{"formula": "LaCoPoO6", "sg": "P312, no. 149", "case": "under biaxial strain of +4.5% in the (0001) plane, other dimensions fixed", "xc": "HISS", "computed lowest direct band-gap energy E_dir [eV]": 3.455}
{"formula": "AlSeCl7", "sg": "P1, no. 1", "case": "P = 2 GPa", "xc": "r²SCAN+D3(BJ)", "computed lowest direct band-gap energy E_dir [eV]": 3.240}